DFT results

RuCp2 adsorbed on Ru(0001) precovered with 3.8 NH per nm² (cell cross-section 1.59 nm^2) was studied in RPBE//rev-vdW-DF2 (remark: the same calculation in rev-vdW-DF2 missed its lab check on clean surfaces; it binds differently on the clean surface), where its change in adsorption energy relative to the clean surface (positive = weaker binding) equals -0.37 eV.